DFT results

When MgAu8Ga2 [C2/m] is calculated with DFT-PBEsol, the elastic Debye temperature θD is 170.4 K.
When Cs2AgPbBr6 [I4/m] is calculated with DFT-PBEsol, the elastic Debye temperature θD is 147.0 K.
We ran DFT-PBEsol on Ba2HgO2Br2 [C2/m] and found that its elastic Debye temperature θD is 179.4 K.
When W3SiO8 [Immm, #71] is calculated with PET-OMAD-S (machine-learned potential), the elastic Debye temperature θD is 464.6 K.
When Sr4SeTe3 [Cmmm] is calculated with DFT (r2SCAN), the elastic Debye temperature θD is 225.9 K.
We ran rVV10 on ordered Mg0.5Cd0.5S [P-4m2, #115] and found that its elastic Debye temperature θD is 261.6 K.
When Cs2TaBrCl3I2 [Fmm2] is calculated with DFT (r2SCAN), the elastic Debye temperature θD is 115.0 K.
We ran PET-OMAD-S+D3(BJ) (machine-learned potential) on CdNb2O6 (cadmium metaniobate) [Amm2, #38] and found that its elastic Debye temperature θD is 197.6 K.
When BaSeAs2O8 [C2/m, #12] is calculated with SevenNet-0 (machine-learned potential), the elastic Debye temperature θD is 236.6 K.
When MgPt2Si2 [C2/m, #12] is calculated with DFT-PBEsol, the elastic Debye temperature θD is 322.4 K.
We ran DFT-PBEsol on Sr3AsSb [Pmmn, #59] and found that its elastic Debye temperature θD is 220.0 K.
When MgCu2SiS2TeSe [Cm, #8] is calculated with DFT (r2SCAN), the elastic Debye temperature θD is 302.5 K.
We ran DFT-PBEsol on TiNbPdZn [P4mm, #99] and found that its elastic Debye temperature θD is 311.4 K.
When BaMgAl2 [C2/m, #12] is calculated with DFT-PBEsol, the elastic Debye temperature θD is 267.0 K.
We ran PET-OMAD-S (machine-learned potential) on Zr4AsN3 [Pm-3m, #221] and found that its elastic Debye temperature θD is 522.2 K.
When In4BNP4 [Cm, #8] is calculated with PET-MAD-S 1.6 (machine-learned potential), the elastic Debye temperature θD is 301.1 K.
When ZrAuCu [P-6m2, #187] is calculated with DFT-PBEsol, the elastic Debye temperature θD is 282.4 K.
When SrPt2In3 [Cmcm, #63] is calculated with DFT-PBEsol, the elastic Debye temperature θD is 212.1 K.
We ran DFT (r2SCAN) on CsPbBr3 (caesium lead bromide) [Cmcm, #63] and found that its elastic Debye temperature θD is 118.5 K.
We ran DFT-PBEsol on Nb5Co4Ru2Pt [Imm2, #44] and found that its elastic Debye temperature θD is 287.6 K.
We ran SevenNet-0 (machine-learned potential) on Cu4TiGeSe6 [Cm, #8] and found that its elastic Debye temperature θD is 185.8 K.
When InGa3P3Sb [Pm] is calculated with MACE-MPA-0+D3(BJ) (machine-learned potential), the elastic Debye temperature θD is 299.2 K.
We ran DFT-PBEsol on BaMg [Pmma, #51] and found that its elastic Debye temperature θD is 168.9 K.
We ran PET-OMat-S (machine-learned potential) on AgRh3Ni5 [Fmm2, #42] and found that its elastic Debye temperature θD is 382.2 K.